Simulation summary

| Formula | Symmetry | System | experiment | Theory | Remark | Result |
|---|---|---|---|---|---|---|
| CsPrCoS3 | #63 | - | - | r2SCAN+rVV10 | 4f moments left out | largest atomic moment 2.29 μB; magnetisation 0.00 T; lead of parallel spins over the best other order -34 meV per magnetic atom |
| zinc-blende InAs | F-43m | - | - | r2SCAN+rVV10 | - | net moment 0.00 μB/atom |
| Bi4In8Ga4O21 | #8 | (110) surface | - | PBEsol | - | surface energy 0.97 J/m2 |
| Tl2GeCl6 | Fm-3m | - | - | PBEsol | - | refractive index by PBEsol's electronic permittivity 2.06; lowest phonon that joins the band edges 2.9 meV |
| Tb3PS2 | Immm | - | - | r2SCAN | - | energy of formation -2.22 eV/atom |
| delta-tungsten(VI) oxide | - | - | - | r2SCAN | - | lattice thermal conductivity along a at 300 K by the Boltzmann equation in r2SCAN 8.69 W/(m K); lattice thermal conductivity along b at 300 K by the Boltzmann equation in r2SCAN 6.66 W/(m K); lattice thermal conductivity along c at 300 K by the Boltzmann equation in r2SCAN 5.45 W/(m K); free path beyond which half of the heat is carried at 300 K by the Boltzmann equation in r2SCAN 14.4 nm; mean lattice thermal conductivity with one isotope of each element at 300 K by the Boltzmann equation in r2SCAN 6.94 W/(m K); share of the heat-carrying phonons' scattering that is by four-phonon collisions at 300 K by the Boltzmann equation in r2SCAN 6.7 % |
| Cu3Ga2CrO6 | #193 | - | - | r2SCAN+U | - | bulk modulus 172 GPa |
| MgHgSi2As4 | I-4 | - | - | G0W0 from r2SCAN (with r2SCAN's spin-orbit coupling added) | - | theoretical least direct gap by G0W0 with spin-orbit coupling 1.60 eV; theoretical excess of the least direct gap over the band gap by G0W0 with spin-orbit coupling 0.00 eV |
| TaMoNiBe3 | #160 | - | - | r2SCAN | - | density 8.98 g/cm³; energy above competing phases 71 meV/atom; cohesive energy 5.24 eV/atom; states at Fermi level 0.61 per eV per atom |
| HfTi3O8 | #115 | - | - | r2SCAN+U | - | shear modulus 53 GPa; Young's modulus 146 GPa |
| germania | #87 | - | GeO2 (phase not stated): formation enthalpy = -538 kJ/mol, or -1.86 eV/atom (298 K) | HSE06 | - | energy of formation -1.65 eV/atom |
| vanadium dioxyfluoride | #176 | - | - | r2SCAN | - | net moment 0.00 μB/atom |
| Ti4Ta2C5 | #12 | - | - | r2SCAN | - | shear modulus 171 GPa; Young's modulus 411 GPa |
| TaS2 | P63mc | - | - | optB86b-vdW | - | theoretical band gap 0.00 eV |
| YAl7N8 | #8 | - | - | r2SCAN | - | electronic permittivity by r2SCAN 4.62 |
| ReB | #187 | (11-21) surface | - | r2SCAN | - | surface energy 3.51 J/m2 |